Computed values

* RuIr2Co in I-4m2, substitutional Pt impurity at the Ru site (PtRu), Pt doping level: 20%: OFR2 mean density of states in a window of roughly ±0.4 eV centred on E_F 1.250 states/eV per atom
* Ta2Mo3S5Se5 in Cm, sheet, 2 layers: HSE06+D3(BJ) calculated band gap E_g 0.0 eV
* MgBeSnPbP4 in I-4: r2SCAN elastic constant C33 107.5 GPa, elastic constant C44 46.67 GPa, ΔH_mix relative to MgBeSn2P4 (I-4) and MgBePb2P4 (I-4) 6.635 meV per atom, Poisson's ratio from the Hill-averaged bulk and shear moduli 0.268, polycrystalline P-wave velocity 5.111 km s⁻¹, isotropic aggregate V_S 2.876 km s⁻¹
* Hf4SbAsP2(11-20) slab in P-6m2, 7.4 Å thick: PET-OMAD-S (machine-learned potential) specific surface energy 1.7 J/m²
* CuO in P42/mmc, substitutional Mn impurity at the Cu site (MnCu), substituted fraction x = 1/16: r2SCAN a-axis lattice constant 2.884 Å, lattice parameter c 5.184 Å, average distance from the dopant site to its 4 nearest neighbors 1.888 Å, relative change in mean atomic volume 0.452 %
* Cs2Rb2K4Pd3PtTe8 in P1: HSE06 average distance from Pd to its 4 nearest neighbors 2.658 Å
* HfZr2Se3Te3, substitutional Br impurity at the Te site (BrTe) (site 3 of 3) in a sheet, substituted fraction x = 1/9: optB88-vdW (remark: doubtful) mean density of states in a window of roughly ±0.4 eV centred on E_F 0.266 states/eV per atom
* Hf3ZrO8 in I-42m: PBEsol volume 11 Å^3/atom
* LaY2In9 in P4/mmm, substitutional Pb impurity at the In site (PbIn) (site 3 of 4), substituted fraction x = 1/18: r²SCAN+SOC mean density of states in a window of roughly ±0.4 eV centred on E_F 0.431 states/eV per atom
* Ag2Cu4Al in R3m, (11-20) surface, 6.8 Å film: optB88-vdW (remark: doubtful: it includes the strain energy of another functional's geometry) specific surface energy 1.3 J/m²
* full-Heusler Ba2AuSb: PET-OMat-S (machine-learned potential) shear modulus (VRH average) 15.09 GPa, Young's modulus E in the Hill approximation 38.77 GPa, Poisson's ratio from the Hill-averaged bulk and shear moduli 0.285, polycrystalline P-wave velocity 2.716 km s⁻¹, isotropic aggregate V_S 1.490 km s⁻¹, Θ_D (elastic) 149.4 K
* LaZnPO in P4/nmm, (101) surface, 10.9 Å film: PBEsol EA 1.9 eV
* Ga3AlAs4 in R3m, substitutional Si impurity at the Al site (SiAl) (site 2 of 2), substituted fraction x = 1/6: r2SCAN calculated maximum gap around the Fermi energy 0.970 eV, calculated occupied-unoccupied gap 0.000 eV [expt.: Ga0.75Al0.25As (alloy, F-43m): band gap = 1.81 eV (film, 300 K, direct, reflectivity)]
* Zr2NbPt9 in P4/mmm, neutral C interstitial defect (C_i), 24 atoms/cell: r2SCAN largest displacement magnitude among host-lattice atoms 0.179 Å
* TiRhCoIn in I-4m2, neutral Rh vacancy (VRh), relative to the pure elements, supercell of 32 atoms: r2SCAN E_f 1.9 eV
* Co3PdNi2 in P-6m2, (11-20) surface, 6.3 Å film: vdW-DF2 total magnetic moment per atom 1.2 μB per atom